When a random solid solution of Sn0.5Y0.5Te (space group Fm-3m) is calculated with r2SCAN+rVV10 (remark: The cell didn't keep the structure that is given, since its atoms moved up to 3.8 Å from their sites and it was strained by 8%, so its values are those of a distorted form), the volume is 32.9 Å³ per atom.

We ran DFT-r2SCAN on a random solid solution of Mg0.5Zn0.5WO4 (space group P2/c) and found that its volume is 10.9 Å³ per atom.